Calculated properties

| Crystal | Symmetry | Case | Functional | Seebeck coefficient with 10²⁰ electrons per cm³ at 300 K from the bands alone [μV/K] | Seebeck coefficient with 10²⁰ holes per cm³ at 300 K from the bands alone [μV/K] |
|---|---|---|---|---|---|
| B20 cobalt monosilicide | - | temperature: 300, doping: 20 | a constant relaxation time in r2SCAN | -1 | 21 |
| HfGeTe3 | Pnma, #62 | temperature: 300, doping: 20 | a constant relaxation time in r2SCAN with spin-orbit coupling | -150 | 149 |